Computed values

Formula & Symmetry & System & Method & Remark & Result \\
\hline
(001)-oriented FePt2 surface & I4/mmm, no. 139 & 22.6 Å film & DFT-LDA & - & electronic density of states near the Fermi level (within about 0.2 eV) 0.840 states/eV per atom; spin polarization near the Fermi level -20.92 %; maximum spin magnetic moment on a single atom 2.975 μB \\
Pd5Ag7 & C2/m & (100) surface, 12.9 Å film & optPBE-vdW & - & electronic density of states near the Fermi level (within about 0.2 eV) 0.424 states/eV per atom \\
(010)-oriented AuBi4Pd surface & P2_1/c, no. 14 & 6.8 Å film & r2SCAN+SOC & doubtful & electronic density of states near the Fermi level (within about 0.2 eV) 0.423 states/eV per atom \\
(100)-oriented InNi5 surface & Cmmm, no. 65 & 7.3 Å film & hybrid DFT (HSE06) & - & electronic density of states near the Fermi level (within about 0.2 eV) 0.265 states/eV per atom; spin polarization near the Fermi level 11.90 %; maximum spin magnetic moment on a single atom 0.960 μB \\
Se & - & film, in (001) orientation,, about 11 Å thick, with Te for the outermost Se & r2SCAN+D3(BJ) & doubtful: the cells may differ in a second way, such as a distortion that only some of them made, so their differences needn't come from the stated change & electronic density of states near the Fermi level (within about 0.2 eV) 0.335 states/eV per atom \\
(001)-oriented NiPTi surface & Pnma, no. 62 & 3.4 Å film & WC & - & electronic density of states near the Fermi level (within about 0.2 eV) 1.242 states/eV per atom \\
Br6MgSc2 & C2/m, no. 12 & two-dimensional crystal, 2 layers & DFT (r2SCAN) & - & electronic density of states near the Fermi level (within about 0.2 eV) 0.644 states/eV per atom \\
(010)-oriented AgNi3Sn3 surface & Cm, no. 8 & 4.1 Å film & WC & - & electronic density of states near the Fermi level (within about 0.2 eV) 0.867 states/eV per atom \\
(11-20)-oriented AlAuTi surface & P-6m2, no. 187 & 10.9 Å film & DFT (PBEsol) & - & electronic density of states near the Fermi level (within about 0.2 eV) 1.065 states/eV per atom \\
(100)-oriented GeVY surface & P4/nmm, no. 129 & 3.9 Å film & DFT-LDA & - & electronic density of states near the Fermi level (within about 0.2 eV) 1.275 states/eV per atom; spin polarization near the Fermi level -24.14 %; maximum spin magnetic moment on a single atom 0.416 μB \\
Rh5Cu & P4/mmm & (110) surface, 3.8 Å film & DFT (r2SCAN) & - & electronic density of states near the Fermi level (within about 0.2 eV) 2.121 states/eV per atom \\
(100)-oriented In2Ir2La surface & I4/mmm, no. 139 & 6.4 Å film & HSEsol+SOC & - & electronic density of states near the Fermi level (within about 0.2 eV) 0.602 states/eV per atom \\
(110)-oriented HfIr2Sc surface & P4/mmm, no. 123 & 6.6 Å film & hybrid DFT (HSE06) & - & electronic density of states near the Fermi level (within about 0.2 eV) 0.498 states/eV per atom \\
MgLaPt4Al2 & R-3m & (11-20) surface, 8.6 Å film & r2SCAN+rVV10 & - & electronic density of states near the Fermi level (within about 0.2 eV) 0.412 states/eV per atom \\
(100)-oriented ordered Mg0.75Zn0.25Ga surface & Immm, no. 71 & 7.5 Å film & r2SCAN+SOC & doubtful & electronic density of states near the Fermi level (within about 0.2 eV) 0.348 states/eV per atom \\
NpAsTe & P4/nmm & - & DFT (r2SCAN) & - & electronic density of states near the Fermi level (within about 0.2 eV) 1.384 states/eV per atom; spin polarization near the Fermi level 88.50 %; maximum spin magnetic moment on a single atom 3.487 μB \\